1. amorphous In-Ga-Zn oxide (In:Ga:Zn = 1:2:1), O atom (bonded to 1 In, 1 Ga and 2 Zn at 1.92 to 2.19 Å), defect-free, quenched sample 5: r2SCAN with semicore states (remark: such values missed their lab check; a learned potential made the glass) quadrupole coupling C_Q of ¹⁷O 1.36 MHz
2. amorphous In-Ga oxide (In:Ga = 1:2), O atom (bonded to 1 In and 2 Ga; 3.28 Å from the defect) at interstitial H (charge +1; as a hydroxyl; nearest metals Ga at 2.3 Å, Ga at 2.5 Å, Ga at 2.6 Å, In at 2.8 Å and In at 2.9 Å): LAK on r2SCAN geometries (remark: such values missed their lab check; a learned potential made the glass) quadrupole coupling C_Q of ¹⁷O 4.42 MHz
3. amorphous Ga-Zn-O with Ga:Zn = 1:1, O atom (bonded to 2 Ga and 2 Zn at 1.89 to 2.11 Å), defect-free, quenched sample 7: r2SCAN with semicore states (remark: such values missed their lab check; a learned potential made the glass) quadrupole coupling C_Q of ¹⁷O 2.63 MHz
4. amorphous In-Ga-Zn oxide (In:Ga:Zn = 2:1:3), O atom (of a hydroxyl; neighbours Ga at 1.91 Å (which has 4 O), Zn at 2.23 Å (5 O), In at 2.30 Å (6 O); H at 1.012 Å; 1.01 Å from the defect) at interstitial H (charge +1; as a hydroxyl; nearest metals Ga at 2.2 Å, Zn at 2.4 Å, Zn at 2.6 Å, Ga at 2.9 Å and In at 2.9 Å): HSE06 on r2SCAN geometries (remark: such values missed their lab check; a learned potential made the glass) quadrupole coupling C_Q of ¹⁷O 4.11 MHz, field-gradient asymmetry η 0.73
5. amorphous Ga-Zn-O with Ga:Zn = 1:2, O atom (bonded to 3 Ga; 2.99 Å from the defect) at an O vacancy holding one H (charge +1; as H on metal; the missing O was bonded to 1 Ga and 2 Zn; nearest metals Ga at 1.8 Å, Zn at 1.9 Å, Zn at 2.6 Å, Zn at 3.4 Å and Ga at 3.4 Å): LAK on r2SCAN geometries (remark: such values missed their lab check; a learned potential made the glass) quadrupole coupling C_Q of ¹⁷O 5.35 MHz
6. amorphous In-Zn-O with In:Zn = 5:1, O atom (bonded to 4 In; 3.04 Å from the defect) at an O vacancy with one H 2.8 Å away (charge -1; as H on metal; the missing O was bonded to 2 In and 1 Zn; the metals nearest to the vacant site are In at 1.8 Å, Zn at 1.9 Å, In at 2.5 Å, Zn at 2.7 Å and In at 3.6 Å): HSE06 on r2SCAN geometries (remark: such values missed their lab check; a learned potential made the glass; it may ionize in a larger cell; metals trap two of the electrons, and in HSE06 such forms are almost never as stable as charge +1) quadrupole coupling C_Q of ¹⁷O 4.40 MHz
7. amorphous Ga-Zn-O with Ga:Zn = 2:1, O atom (bonded to 2 Ga and 1 Zn; 3.19 Å from the defect) at interstitial H (charge -1; as H on metal; nearest metals Ga at 1.6 Å, Ga at 3.3 Å, Ga at 3.4 Å, Ga at 3.5 Å and Ga at 3.5 Å): DFT (r2SCAN) (remark: such values missed their lab check; a learned potential made the glass; usually not the lowest form at this charge; the sign means little, as η is near 1) quadrupole coupling C_Q of ¹⁷O 4.86 MHz, field-gradient asymmetry η 0.95
8. amorphous 3:2:1 indium-gallium-zinc oxide, O atom (bonded to 2 In and 2 Ga at 2.04 to 2.23 Å), defect-free, quenched sample 7: LAK on r2SCAN geometries (remark: such values missed their lab check; a learned potential made the glass) quadrupole coupling C_Q of ¹⁷O -2.14 MHz
9. amorphous 1:1:2 indium-gallium-zinc oxide, O atom (bonded to 1 In, 1 Ga and 1 Zn at 1.82 to 2.11 Å), defect-free, quenched sample 7: LAK on r2SCAN geometries (remark: such values missed their lab check; a learned potential made the glass) quadrupole coupling C_Q of ¹⁷O 4.32 MHz
10. amorphous 2:1:2 indium-gallium-zinc oxide, O atom (neighbours Zn at 1.86 Å (which has 4 O), Zn at 1.95 Å (4 O), In at 2.02 Å (5 O); 2.81 Å from the defect) at an O vacancy holding one H (charge -1; as H on metal; the missing O was bonded to 1 Ga and 3 Zn; nearest metals Zn at 1.7 Å, Ga at 2.1 Å, Zn at 2.5 Å, Zn at 2.8 Å and In at 2.8 Å): LAK on r2SCAN geometries (remark: such values missed their lab check; a learned potential made the glass; it may ionize in a larger cell; metals trap two of the electrons, and in HSE06 such forms are almost never as stable as charge +1; the sign means little, as η is near 1) quadrupole coupling C_Q of ¹⁷O 3.14 MHz, field-gradient asymmetry η 0.95
11. amorphous Ga-Zn oxide (Ga:Zn = 5:1), O atom (bonded to 3 Ga; 2.70 Å from the defect) at interstitial H (charge -1; as H on metal; nearest metals Ga at 1.5 Å, Zn at 2.0 Å, Ga at 3.0 Å, Ga at 3.3 Å and Ga at 3.3 Å): HSE06 on r2SCAN geometries (remark: such values missed their lab check; a learned potential made the glass; usually not the lowest form at this charge; includes a lasting rearrangement of the glass) quadrupole coupling C_Q of ¹⁷O 6.67 MHz
12. amorphous In-Ga-Zn oxide (In:Ga:Zn = 1:3:6), O atom (bonded to 1 In, 1 Ga and 1 Zn; 2.95 Å from the defect) at an O vacancy holding two H (charge 0; as two H on metals; the missing O was bonded to 3 In and 1 Zn; nearest metals Zn at 2.3 Å, In at 2.3 Å, In at 2.4 Å, In at 2.5 Å and In at 3.0 Å): DFT (r2SCAN) (remark: such values missed their lab check; a learned potential made the glass) quadrupole coupling C_Q of ¹⁷O 4.86 MHz, field-gradient asymmetry η 0.78
13. amorphous 1:1:4 indium-gallium-zinc oxide, O atom (bonded to 1 In and 3 Zn at 1.93 to 2.18 Å), defect-free, quenched sample 5: r2SCAN with semicore states (remark: such values missed their lab check; a learned potential made the glass) quadrupole coupling C_Q of ¹⁷O -3.94 MHz
14. amorphous In-Ga-Zn oxide (In:Ga:Zn = 2:3:1), O atom (bonded to 1 In and 2 Ga; 2.88 Å from the defect) at an O vacancy holding two H (charge +2; as one H on metal and a hydroxyl; the missing O was bonded to 1 In and 2 Ga; nearest metals Ga at 1.9 Å, In at 2.1 Å, Ga at 2.5 Å, In at 3.1 Å and Ga at 3.5 Å): DFT (r2SCAN) (remark: such values missed their lab check; a learned potential made the glass) quadrupole coupling C_Q of ¹⁷O 4.19 MHz, field-gradient asymmetry η 0.47
15. amorphous In-Zn-O with In:Zn = 1:1, O atom (bonded to 2 In and 2 Zn; 3.18 Å from the defect) at an O vacancy holding two H (charge +2; as one H on metal and a hydroxyl; the missing O was bonded to 3 In and 1 Zn; nearest metals Zn at 1.8 Å, In at 2.2 Å, In at 2.3 Å, In at 2.8 Å and In at 3.0 Å): LAK on r2SCAN geometries (remark: such values missed their lab check; a learned potential made the glass) quadrupole coupling C_Q of ¹⁷O 4.30 MHz
16. amorphous 1:3:2 indium-gallium-zinc oxide, O atom (of a hydroxyl; neighbours Zn at 2.03 Å (which has 4 O), In at 2.22 Å (5 O), Ga at 2.27 Å (5 O); H at 0.975 Å; 0.98 Å from the defect) at interstitial H (charge +1; as a hydroxyl; nearest metals Zn at 2.2 Å, Zn at 2.4 Å, In at 2.6 Å, Zn at 2.6 Å and Ga at 2.9 Å): LAK on r2SCAN geometries (remark: such values missed their lab check; a learned potential made the glass) quadrupole coupling C_Q of ¹⁷O -6.08 MHz, field-gradient asymmetry η 0.28